Computed values

Task: estimate the PBE0-D3(BJ)//ωB97X-D3(BJ) result for the gas-phase ion-pair formation e⁻ + ZrCp2Cl → ZrCp2⁺ + Cl⁻ + e⁻ (remark: not checked against measurements).
Answer: thermochemical threshold energy at 0 K 6.88 eV

Q: What does PBE0-D3(BJ)//ωB97X-D3(BJ) give for the gas-phase dissociative electron attachment e⁻ + PtCp(OH) → Pt(OH) + Cp⁻ (remark: not checked against measurements)?
A: The thermochemical threshold energy at 0 K is 1.65 eV.

Q: What does CCSD(T)//ωB97X-D3(BJ) give for the gas-phase electron-impact dissociative ionization PdS + e⁻ → S⁺ + Pd + 2e⁻ (remark: not checked against measurements)?
A: The thermochemical threshold energy at 0 K is 12.92 eV.

Task: estimate the PBE0-D3(BJ)//ωB97X-D3(BJ) result for the ionizing electron–BCl₂(NH₂) collision in the gas phase that yields the BCl₂ cation, a neutral NH₂ fragment and 2 free electrons (remark: not checked against measurements).
Answer: thermochemical threshold energy at 0 K 13.09 eV

Q: What does B2GP-PLYP-D3(BJ)//ωB97X-D3(BJ) give for the gas-phase electron-impact dissociative ionization AgCl + e⁻ → Cl⁺ + Ag + 2e⁻ (remark: not checked against measurements)?
A: The thermochemical threshold energy at 0 K is 15.97 eV.

Q: What does ωB97M-V//ωB97X-D3(BJ) give for dissociative ionization of gaseous BFCl into BCl + F⁺ + 2 e⁻ by electron impact (remark: not checked against measurements)?
A: The thermochemical threshold energy at 0 K is 22.73 eV.

Q: What does ωB97M-V//ωB97X-D3(BJ) give for the gas-phase dissociative electron attachment e⁻ + Rh(NH2)(chd) → Rh(NH2)⁻ + chd (chd: 1,3-cyclohexadiene) (remark: not checked against measurements; spin-contaminated)?
A: The thermochemical threshold energy at 0 K is 1.98 eV.

Task: estimate the B2GP-PLYP-D3(BJ)//ωB97X-D3(BJ) result for the electron-induced cleavage of a free W(CO)₅(NH₃) molecule into neutral W(CO)₄(NH₃), the CO⁺ fragment ion and 2 outgoing electrons (remark: not checked against measurements).
Answer: thermochemical threshold energy at 0 K 15.91 eV

Task: estimate the r2SCAN-D4//ωB97X-D3(BJ) result for the gas-phase dissociative electron attachment e⁻ + PH2(OSiMe3) → PH2⁻ + OSiMe3 (remark: not checked against measurements).
Answer: thermochemical threshold energy at 0 K 2.54 eV

Task: estimate the r2SCAN-D4//ωB97X-D3(BJ) result for the ionizing electron–Mo(CO)₅(N₂) collision in the gas phase that yields the Mo(CO)₅ cation, a neutral N₂ fragment and 2 free electrons (remark: not checked against measurements).
Answer: thermochemical threshold energy at 0 K 9.41 eV

Q: What does PBE0-D3(BJ)//ωB97X-D3(BJ) give for the gas-phase dissociative electron attachment e⁻ + GaMe2(NMe3) → GaMe(NMe3) + CH3⁻ (remark: not checked against measurements)?
A: The thermochemical threshold energy at 0 K is 1.76 eV.

Task: estimate the PBE0-D3(BJ)//ωB97X-D3(BJ) result for the gas-phase DEA reaction VS₂ + e⁻ → VS + S⁻ (remark: not checked against measurements).
Answer: thermochemical threshold energy at 0 K 1.76 eV